gaseous Mo(Me-amd)3, Me-amd: N,N'-dimethylacetamidinato by PBE0-D3(BJ) -> Mo-N distance (centre to ligand) 2.158 Å, intrinsic atomic orbital charge on the central Mo 1.21 e, Bader charge on the central Mo 1.86 e
gaseous Mo(NtBu)2Me, name: bis(tert-butylimido)(methyl)molybdenum by ωB97X-D3(BJ) -> Mo-N distance (center to ligand) 1.724 Å, Mo-C distance (center to ligand) 2.130 Å, C-Mo-N angle 109 degrees, N-Mo-N angle 114 degrees
gas-phase reaction MoOCl4 + Si(NH2)(OSiH3)3 → MoO(NHSi(OSiH3)3)Cl3 + HCl, second reactant: a molecular model of an amino group on oxide; surface modeled: silicon oxynitride by ωB97X-D3(BJ) (remark: the new group bends back onto the metal, which a surface may not allow) -> Mo-N distance (new bond in the first product) 1.89 Å, Mo-N Mayer bond order (new bond in the first product) 1.23, Hirshfeld charge on the Mo in the first product 0.84 e
gaseous Mo(N2), name: (dinitrogen)molybdenum by ωB97X-D3(BJ) -> Mo-N distance (center to ligand) 4.030 Å
gaseous Mo(NH2)3⁻, triplet, anion of: triamidomolybdenum by ωB97X-D3(BJ) -> Mo-N distance (center to ligand) 1.980 Å, N-Mo-N angle 120 degrees
gas-phase reaction Mo(N(CH3)2)4 + HOSiH2OSiH2OH → Mo(OSiH2OSiH2OH)(N(CH3)2)3 + HN(CH3)2, second reactant: a molecular model of a pair of neighbouring silanols; surface modeled: silica by ωB97X-D3(BJ) -> Mo-N distance (reacting bond in the first reactant) 1.93 Å, Mo-N Mayer bond order (reacting bond in the first reactant) 0.96, Hirshfeld charge on the Mo in the first reactant 0.64 e, H-O distance (reacting bond in the second reactant) 0.97 Å, H-O Mayer bond order (reacting bond in the second reactant) 0.93
protonolysis reaction MoO2Cl2(g) + N2H4(g) → MoO2(NH2NH)Cl(g) + HCl(g) by ωB97X-D3(BJ) -> Mo-N distance (new bond in the first product) 1.94 Å, Mo-N Mayer bond order (new bond in the first product) 1.21, Hirshfeld charge on the Mo in the first product 0.87 e, H-Cl distance (new bond in the second product) 1.28 Å, H-Cl Mayer bond order (new bond in the second product) 0.99
MoO2I2 + SiH3N(CH3)2 → MoO2(N(CH3)2)I + SiH3I metathesis in the gas phase by ωB97X-D3(BJ) -> Mo-N distance (new bond in the first product) 1.89 Å, Mo-N Mayer bond order (new bond in the first product) 1.06, Hirshfeld charge on the Mo in the first product 0.81 e, Si-I distance (new bond in the second product) 2.42 Å, Si-I Mayer bond order (new bond in the second product) 1.14, Hirshfeld charge on the Si in the second product 0.28 e
transition state of the gas-phase silylation Mo(N(CH3)2)4 + SiH4 → Mo(N(CH3)2)3(SiH3) + HN(CH3)2, singlet path by ωB97X-V -> Mo-N distance (breaking bond) 2.07 Å, Mo-N Mayer bond order (breaking bond) 0.58, H-Si distance (breaking bond) 1.81 Å, H-Si Mayer bond order (breaking bond) 0.52, Mo-Si distance (forming bond) 3.04 Å, Mo-Si Mayer bond order (forming bond) 0.41
gaseous Mo(NH2)2, name: diamidomolybdenum by ωB97X-D3(BJ) -> Mo-N distance (center to ligand) 1.971 Å, N-Mo-N angle 141 degrees
product complex of the gas-phase protolysis Mo(N(CH3)2)4 + CH3OH → Mo(N(CH3)2)3(CH3O) + HN(CH3)2, singlet by ωB97X-D3(BJ) -> Mo-N distance (bond that the reaction breaks) 2.51 Å, Mo-N Mayer bond order (bond that the reaction breaks) 0.23, H-O distance (bond that the reaction breaks) 2.13 Å, H-O Mayer bond order (bond that the reaction breaks) 0.00, Mo-O distance (bond that the reaction forms) 1.96 Å, Mo-O Mayer bond order (bond that the reaction forms) 0.80
gas-phase reaction Mo(N(CH3)2)4 + cyclo[CH2SiH2CH2SiH2] → Mo(CH2SiH2CH2SiH2N(CH3)2)(N(CH3)2)3, second reactant: a molecular model of a carbosilane ring of two Si; surface modeled: a low-k organosilicate by ωB97X-D3(BJ) -> Mo-N distance (broken bond, in the product) 5.29 Å, Mo-N Mayer bond order (broken bond, in the product) 0.00, Mo-C distance (new bond in the product) 2.12 Å, Mo-C Mayer bond order (new bond in the product) 0.98, Si-N distance (new bond in the product) 1.73 Å, Si-N Mayer bond order (new bond in the product) 1.06